[r²SCAN] B1 DyAs: Bader partial charge averaged over Dy sites = 1.73 e, Bader partial charge averaged over As sites = -1.73 e
[r²SCAN+rVV10] K2HoYSe4 (P2/m): Bader partial charge averaged over K sites = 0.80 e, Bader partial charge averaged over Ho sites = 1.91 e, Bader partial charge averaged over Y sites = 1.98 e, Bader partial charge averaged over Se sites = -1.37 e
[r²SCAN] Mn5Ge3 (P63/mcm): Bader partial charge averaged over Mn sites = 0.48 e, Bader partial charge averaged over Ge sites = -0.80 e
[r²SCAN] Li4Mo5O17 (P-1, #2): Bader partial charge averaged over Li sites = 0.92 e, Bader partial charge averaged over Mo sites = 2.80 e, Bader partial charge averaged over O sites = -1.04 e
[r²SCAN] Cs3O(NO2) (I4cm, #108): Bader partial charge averaged over Cs sites = 0.80 e, Bader partial charge averaged over N sites = 0.43 e, Bader partial charge averaged over O sites = -0.95 e
[r²SCAN] CaZrGeO5 (C2/c): Bader partial charge averaged over Ca sites = 1.65 e, Bader partial charge averaged over Zr sites = 2.71 e, Bader partial charge averaged over Ge sites = 2.46 e, Bader partial charge averaged over O sites = -1.36 e
[r²SCAN] Y3Zn2Al (P4/mmm, #123): Bader partial charge averaged over Y sites = 1.44 e, Bader partial charge averaged over Zn sites = -1.43 e, Bader partial charge averaged over Al sites = -1.46 e
[r²SCAN] CaAgSn2S4 (P2/m, #10): Bader partial charge averaged over Ag sites = 0.48 e, Bader partial charge averaged over Ca sites = 1.50 e, Bader partial charge averaged over Sn sites = 1.19 e, Bader partial charge averaged over S sites = -1.09 e
[r²SCAN] Sr2Cu4Zn3Ga (P-4m2, #115): Bader partial charge averaged over Sr sites = 1.38 e, Bader partial charge averaged over Cu sites = -0.50 e, Bader partial charge averaged over Zn sites = -0.18 e, Bader partial charge averaged over Ga sites = -0.20 e
[r²SCAN] ScMgNi4 (F-43m): Bader partial charge averaged over Sc sites = 1.52 e, Bader partial charge averaged over Mg sites = 1.56 e, Bader partial charge averaged over Ni sites = -0.77 e
[r²SCAN] BaYPd2Ga2 (P-3m1, #164): Bader partial charge averaged over Ba sites = 1.25 e, Bader partial charge averaged over Y sites = 1.70 e, Bader partial charge averaged over Pd sites = -1.20 e, Bader partial charge averaged over Ga sites = -0.27 e
[r²SCAN] Mg5NiAg4 (P4/mmm, #123): Bader partial charge averaged over Mg sites = 1.55 e, Bader partial charge averaged over Ni sites = -1.76 e, Bader partial charge averaged over Ag sites = -1.50 e